DFT results

When BaReO3 in #194 is calculated with DFT-PBEsol, the density is 8.369 g/cm³, the mean nearest-neighbor separation is 2.174 Å, the cell length a is 5.671 Å, the unit-cell parameter c is 5.293 Å and the average distance from the Re site to its 6 nearest neighbors is 2.008 Å.